formula  symmetry  experiment  theory  result
C2 Hf1 Si1  P63mc  -  GGA-PBEsol  lowest optical phonon at the zone centre (negative if imaginary) 45.48 cm⁻¹
tin  P63/mmc  Sn (I41/amd): bulk modulus = 52.9 GPa  GFN1-xTB (tight binding)  bulk modulus 58 GPa